sinoite (Si<sub>2</sub>N<sub>2</sub>O), O<sub>N</sub>, charge +1, atom: N with 3 Si at 1.70 to 1.74 Å, 2.8 Å from the defect by PBEsol ΔSCF on r2SCAN geometries (remark: such values missed their lab check) => N 1s core-level shift relative to the perfect crystal 0.91 eV
regular Si-Si bond site with sulfur added near the interface between SiO<sub>2</sub> and a (001)-oriented Si substrate (model 3), 1.6 Å from interface 1 on the Si side by HSE (remark: one site in one model; not checked against measurements) => binding energy with respect to atomic S (positive = exothermic binding), q = 0 → 0 3.45 eV, binding energy E<sub>b</sub> with respect to a free S atom (E<sub>F</sub> at the Si VBM, E<sub>b</sub> > 0 if bound) 3.45 eV, S detachment energy to a free atom (electron chemical potential at Si midgap, positive if bound) 3.45 eV, S detachment energy to a free atom (electron chemical potential at the Si conduction band bottom, positive if bound) 3.45 eV
HF-mediated Si–Ge bond scission in the SiGe model cluster SiH<sub>3</sub>-GeH<sub>3</sub> in water, associative attack at 1 molar etchant, with 3 more water molecules included explicitly by ωB97M-V/SMD//B3LYP-D4 (remark: this method missed its lab check) => relative electronic energy of the pre-reactive complex (separated reactants set to zero) -16.2 kJ/mol, electronic energy of TS1 (Si–F bond formation and 2 H transfers) relative to the separated reactants 32.7 kJ/mol, E<sub>el</sub>(adduct intermediate) − E<sub>el</sub>(separated reactants) 28.3 kJ/mol, electronic energy of TS2 (Si–Ge bond cleavage and 2 H transfers) relative to separated reactants 56.8 kJ/mol, ΔE<sub>el</sub>(separated reactants → product complex) -89.0 kJ/mol
elementary step CH<sub>2</sub>C(O)N* + * → CH<sub>2</sub>CN* + O* on Cu(111) by harmonic transition-state theory on RPBE//rev-vdW-DF2 => decadic logarithm of the forward rate coefficient in s⁻¹ at 200 °C 3.8, decadic logarithm of the forward rate coefficient in s⁻¹ at 300 °C 5.5, decadic logarithm of the forward rate coefficient in s⁻¹ at 400 °C 6.7, lg(k<sub>rev</sub>/s⁻¹) at 300 °C, site-normalised, unit coverages 3.9
[Sn(OH)(H<sub>2</sub>O)<sub>5</sub>]³⁺ dissolved in water, S = 0 state in an octahedral environment by ωB97M-V/SMD//B3LYP-D4 with no outer waters => HOMO eigenvalue -12.259 eV, lowest virtual orbital energy ε<sub>L</sub> (possibly a diffuse state) -0.779 eV, ΔE<sub>solv</sub> (continuum model) -2026.6 kJ/mol, dipole moment about the center of mass 7.73 D
a shorted capacitor of tetragonal (P4mm) KNbO3 (001) between Pt(001) electrodes, 17 cation planes thick, ending in NbO2, fcc Pt strained to fit the film, abrupt single-domain model, at the interface that the polarization points toward by r2SCAN+rVV10 (remark: not checked against measurements) => area-normalised count of contacts from film oxygen to electrode platinum 12.7 per nm², d<sub>min</sub>(O_film–Pt_electrode) 2.23 Å, avg. contact length, film O to electrode Pt 2.23 Å, area-normalised count of contacts from film niobium to electrode platinum 25.4 per nm², d<sub>min</sub>(Nb_film–Pt_electrode) 2.87 Å, avg. contact length, film Nb to electrode Pt 2.87 Å
cubic MgO (space group #225), slip by 1/2[1-10] on the (110) plane, biaxially stretched by 2% in the plane by r²SCAN (remark: not checked against measurements) => γ<sub>us</sub> (normal relaxation only) 935 mJ/m², u<sub>max</sub>/u<sub>slip</sub> on the γ-line, with relaxation only perpendicular to the slip plane 0.5, maximum restoring stress, relaxation along the plane normal only 12.18 GPa
adsorbate-free Ge(001)-(2×1), reaction SiH4(g) → SiH3* + H* (dissociative adsorption; SiH3 goes to the Sn atom and H to the Ge atom) at neighbouring atoms of two dimers in one row (bare Ge and bare Sn), 2.56 nm² slab cell by HSE06-D3(BJ)//r2SCAN+rVV10 (remark: r2SCAN+rVV10 missed its lab check on barriers) => E<sub>a</sub> from the adsorbed state 0.86 eV, E<sub>TS</sub> − E(separated reactants) 0.38 eV, reverse reaction barrier 1.37 eV, overall kinetic barrier (largest cumulative energy climb between any state and a later one) 0.86 eV
amorphous SiO<sub>2</sub> with 4.1 OH/nm², reaction O-[C6H15Si]* + Hf(NMe2)4 → O-Hf(NMe2)3* + [C6H15Si]NMe2 (Hf(NMe2)4 = tetrakis(dimethylamido)hafnium) at a full inhibitor layer of butyl(dimethylamino)dimethylsilane (bound by SiMe2(nBu)(NMe2) + H* → SiC6H15* + C2H7N; 2.1 per nm²), less one molecule per cell,, lateral cell area: 1.45 nm² by ωB97M-V//r2SCAN+rVV10 (remark: not checked against measurements; an unconfirmed saddle; one patch of a glass that a learned potential made; the slab has a lower form) => energy of the transition state with respect to the separated reactants 0.59 eV, activation barrier relative to the adsorbed state 1.74 eV
gas-phase dissociative electron attachment e⁻ + Mo(SiMe3)F5 → MoF5 + SiMe3⁻ by B2GP-PLYP-D3(BJ)//ωB97X-D3(BJ) (remark: not checked against measurements; the neutral has a lower form) => reaction threshold energy from thermochemistry at 0 K 0.77 eV
α-quartz GeO<sub>2</sub>, F<sub>i</sub> by r2SCAN with HSE06 band edges (remark: a lower state may be missing; the guest may have taken a host atom's site; a further charge may be stable) => highest stable defect charge state 2 e
cubic Ag (space group #225), freestanding nanowire (growth direction [111], diameter 0.98 nm), 31 atoms per unit cell, T = 300 K, transport along the wire axis by r²SCAN (remark: not checked against measurements) => ballistic Landauer conductance 5.50 G₀, ballistic conductance per unit cross-sectional area 0.565 ×10¹⁵ S/m², (G<sub>bal</sub>/A)/(G<sub>bal</sub>/A)_bulk 0.653, relative conductivity σ/σ<sub>bulk</sub> (constant-τ approximation, same τ for both) 0.352
C_i in the asymmetric Σ23 (40.5°) (5 -14 3)/(-5 -13 6) GB, bcc Mo, rank 3 among 82 sites, lowest MLIP energy first, solute density 0.66 nm⁻² by LAK + Landauer transport (remark: the same calculation in r2SCAN missed its lab check on pure metals' clean boundaries) => ΔRA relative to the clean boundary 0.041 fΩ m², area-normalized resistance 1.02 fΩ m², 1 − T̄ for electrons incident from the (5 -14 3) grain (T̄ = mean transmission probability) 54.7 %, 1 − T̄ for electrons incident from the (-5 -13 6) grain (T̄ = mean transmission probability) 54.0 %, Landauer–Büttiker conductance per unit area 0.5350 ×10¹⁵ S/m²
pristine W(110), reaction Hf(NMe2)4 → Hf(NMe2)3* + NMe2* (Hf(NMe2)4 = tetrakis(dimethylamido)hafnium) at a full inhibitor layer of butanethiol (bound by BuSH → C4H9* + S* + ½ H2; 2.7 per nm²), less one molecule per cell,, lateral cell area: 1.48 nm² by rev-vdW-DF2//r2SCAN+rVV10 (remark: not checked against measurements) => energy of the transition state with respect to the separated reactants -0.39 eV, activation barrier relative to the adsorbed state 0.57 eV, increase in TS energy caused by the inhibitor, relative to the uninhibited surface, each at its best site 2.61 eV, final-state energy with products adsorbed, relative to reactants at infinite separation -1.26 eV
amorphous InGaZnO4 of low density (5.53 g/cm³), In atom (with a share of the trapped electrons; neighbours O at 2.18, 2.28 and 2.42 Å; nearest metal Ga at 3.05 Å; 3.42 Å from the defect) at interstitial H (charge -1; as a hydroxyl; nearest metals Zn at 2.4 Å, Zn at 2.5 Å, Zn at 2.6 Å, In at 3.3 Å and Ga at 3.4 Å) by r²SCAN (remark: such values missed their lab check, which had only other elements; a learned potential made the glass; it may ionize in a larger cell; metals trap two of the electrons, and in HSE06 such forms are almost never as stable as charge +1; includes a lasting rearrangement of the glass) => ¹¹⁵In C_Q -223 MHz, EFG asymmetry parameter η 0.55
ionizing electron–AlH<sub>2</sub>(OSiH<sub>3</sub>) collision in the gas phase that yields the AlH<sub>2</sub> cation, a neutral SiH<sub>3</sub>O fragment and 2 free electrons by r2SCAN-D4//ωB97X-D3(BJ) (remark: not checked against measurements) => reaction threshold energy from thermochemistry at 0 K 12.83 eV
4.5×10²⁰ cm⁻³ Bi-doped SiC (polytype 3C, F-43m, Si-site dopant fraction 0.926%), neutral dopants in a periodic supercell, undoped r2SCAN lattice parameters, without SOC by LAK on r2SCAN geometries (remark: the same calculation in HSE06 missed its lab check) => E<sub>F</sub> relative to the VB edge 2.416 eV, m*<sub>opt</sub> (electrons) 0.339 mₑ, ω<sub>p</sub> (unscreened) 1.35 eV
one Ni atom on unsupported 1H-MoS<sub>2</sub> monolayer at 4% biaxial tensile strain with a closest pair of S vacancies split between the two faces by r2SCAN+rVV10 (remark: this method missed its lab check) => depth of the deepest binding site below the free-atom energy (positive if bound) 4.31 eV, energy of the transition state for crossing the sheet, with the free atom as zero -3.96 eV, ΔE at the most stable site vs. bulk Ni 0.54 eV, formation energy of the pass-through transition state, referenced to bulk Ni 0.89 eV, energy of the most strongly bound site measured from the adatom state on the pristine sheet -0.87 eV, E<sub>TS</sub> for penetration vs. adatom on the pristine sheet -0.52 eV
intermediate complex in the ligand exchange MoO<sub>2</sub>F<sub>2</sub> + AlH(CH<sub>3</sub>)<sub>2</sub> → MoH(O)<sub>2</sub>F + Al(CH<sub>3</sub>)<sub>2</sub>F in the gas phase, 2S+1 = 1, both reactant-side and product-side bonds present by ωB97X-D3(BJ) => molybdenum–fluorine distance for the bond that the reaction cleaves 2.12 Å, Mo-F Mayer bond order (bond broken by the reaction) 0.31, aluminum–hydrogen distance for the bond that the reaction cleaves 1.78 Å, Al-H Mayer bond order (bond broken by the reaction) 0.32, separation of the molybdenum and hydrogen atoms between which the reaction forms a bond 1.81 Å, Mayer bond order of the Mo–H bond formed in the reaction 0.59
clean iridium (111) surface, ordered monolayer of the phosphonic acid C8H19O3P (R-PO(OH)2 → RPO3H* + ½ H2, R = octyl), molecular coverage 4.49 nm⁻², 2 per periodic cell by rev-vdW-DF2 (remark: this kind of calculation missed its lab check; such changes were mostly too negative) => work function change upon coating -2.43 eV
amorphous In-Ga oxide (In:Ga = 1:2), O atom (bonded to 2 In and 1 Ga; 2.55 Å from the defect) at an O vacancy holding one H (charge -1; as H on metal; the missing O was bonded to 2 In and 2 Ga; nearest metals Ga at 1.9 Å, Ga at 2.4 Å, In at 2.5 Å, In at 2.6 Å and In at 2.7 Å) by r²SCAN (remark: such values missed their lab check; a learned potential made the glass; metals trap two of the electrons, and in HSE06 such forms are almost never as stable as charge +1) => C_Q(¹⁷O) 5.43 MHz, EFG asymmetry parameter η 0.33
Cl/Si<sub>0.5</sub>Ge<sub>0.5</sub>(100)-(2×1) at a coverage of one Cl on each dimer atom, etch step (*Ge)2SiCl2 + HCl(g) → (*Ge)SiCl3 + *GeH (HCl breaking the Si-Ge back bond; once the site has reacted with 1 HCl), site: Si, initial bonds: Cl 2.05 Å, Cl 2.07 Å, Ge 2.40 Å, Ge 2.41 Å, bond broken: 2.41 Å, cell area: 1.22 nm² by HSE06-D3(BJ)//r2SCAN+rVV10 (remark: r2SCAN+rVV10 missed its lab check on barriers; includes the strain of a crowded layer; one random arrangement of the alloy) => E<sub>a</sub> (from the adsorbed state) 1.74 eV, energy of the transition state with respect to the infinitely separated reactants 1.56 eV, E<sub>a</sub>,overall (largest value of later-state energy minus earlier-state energy) 1.74 eV
wurtzite ZnO with Mg on 16.7% of the cation sites, (0001) film at -1% biaxial strain, one quasi-random Zn40Mg8O48 cell, single domain by GGA-PBEsol (remark: not checked against measurements) => piezoelectric constant e<sub>33</sub> 1.17 C/m², piezoelectric constant e<sub>31</sub> -0.70 C/m², piezoelectric constant e<sub>15</sub> -0.53 C/m², thin-film piezoelectric stress constant e31,f (clamped) -1.28 C/m²
gas-phase dissociative ionization e⁻ + ZnCp → Zn + Cp⁺ + 2 e⁻ by B2GP-PLYP-D3(BJ)//ωB97X-D3(BJ) (remark: not checked against measurements) => reaction threshold energy from thermochemistry at 0 K 8.92 eV
gaseous SnOBr2⁺, doublet, cation of: dibromooxotin by ωB97X-D3(BJ) => ω<sub>harm</sub> (mode 1 of 6, numbered by increasing wavenumber) 69 1/cm, ω<sub>harm</sub> (mode 2 of 6, numbered by increasing wavenumber) 109 1/cm, ω<sub>harm</sub> (mode 3 of 6, numbered by increasing wavenumber) 118 1/cm, ω<sub>harm</sub> (mode 4 of 6, numbered by increasing wavenumber) 280 1/cm, ω<sub>harm</sub> (mode 5 of 6, numbered by increasing wavenumber) 358 1/cm, ω<sub>harm</sub> (mode 6 of 6, numbered by increasing wavenumber) 680 1/cm
a-GaZnO (Ga:Zn = 1:1), Ga atom (bonded to 4 O; 3.88 Å from the defect) at interstitial H (charge +1; as a hydroxyl; nearest metals Ga at 2.3 Å, Zn at 2.3 Å, Ga at 2.4 Å, Ga at 2.6 Å and Zn at 2.8 Å) by r²SCAN (remark: not checked against measurements; a learned potential made the glass; without the cell's charged background, about 0.2 eV higher per unit of positive charge; with the core hole its sign may differ) => initial-state ΔBE(Ga 1s) vs. the Ga mean in the defect-free film 0.16 eV, Ga 1s binding energy shift in the initial-state approximation, relative to the same atom without the defect 0.09 eV
bare TiN(100), tetrakis(dimethylamido)hafnium adsorbed on a full inhibitor layer of pyridine (bound by pyridine → C5H4N* + ½ H2; 4.5 per nm²), 1.78 nm² cell, gas at 10 Pa by transition-state theory on r2SCAN+rVV10 (remark: not checked against measurements; with estimated vibrations) => common logarithm of the fraction of sites occupied by the intact molecule at equilibrium at 250 °C, disregarding reactions -9.6
product complex of the gas-phase protolysis Pt(MeCp)(CH3)3 + CH3OH → Pt(CH3O)(CH3)3 + MeCpH, singlet; MeCpH: 1-methylcyclopentadiene by ωB97X-D3(BJ) => separation of the hydrogen and carbon atoms between which the reaction forms a bond 1.10 Å, Mayer bond order of the H–C bond formed in the reaction 0.92
monoclinic HfO<sub>2</sub>(010) sandwiched between W(110) electrodes with 5.6 additional O atoms/nm², Hf atom (bonded to 7 O at 2.02 to 2.22 Å; 3.3 Å into the monoclinic HfO2(010) from the electrode's outer plane) in a stack by r²SCAN (remark: one small model of the interface) => ground-state atoms-in-molecules (AIM) charge on Hf 2.70 e, electron gain on the core-hole atom in bands within about 1 eV of the Fermi level 0.38
vacant O site near the boundary between non-crystalline Al<sub>2</sub>O<sub>3</sub> and non-crystalline InGa<sub>3</sub>Zn<sub>2</sub>O<sub>8</sub>, 2.6 Å into the amorphous InGa3Zn2O8 from interface 1, total charge 0, reaction: the O vacancy + H2 → 2 H on its cations by RPBE (remark: one path at one site in one model; not checked against measurements) => energy of the reaction-path starting point relative to the neutral site and H<sub>2</sub> at infinite separation 0.85 eV, relative energy of the transition state (zero: separated neutral site and H<sub>2</sub> gas molecule) 1.98 eV, final-state energy on the reaction path, measured from the unreacted neutral site and isolated H<sub>2</sub> 1.04 eV
bare monoclinic HfO2(-111), ordered monolayer of the alcohol C10H5F17O (R-OH → RO* + H*, R = 1H,1H,2H,2H-perfluorodecyl, H* on a surface anion), 3.44 molecules per nm², 3 per cell by r2SCAN+rVV10 on rev-vdW-DF2 geometries (remark: this kind of calculation missed its lab check; such changes were mostly too negative; protons moved, so the layer isn't quite the equation's product) => ΔΦ (vacuum level shift, no band bending) 0.14 eV
tetragonal WSi<sub>2</sub> (space group #139), freestanding (110) thin film (t = 0.45 nm), 2 ML thick by r²SCAN => density of states at the Fermi level 0.663 states/(eV atom)